With ωB97X-D3(BJ), we obtain for the bimolecular gas-phase insertion step SiH$_{2}$ + HfI$_{4}$ → Hf(SiH$_{2}$I)I$_{3}$ (remark: the bond is only partly broken in the product) a charge on the hafnium centre in the product by Hirshfeld partitioning of 0.32 e and a charge on the silicon centre in the product by Hirshfeld partitioning of 0.14 e.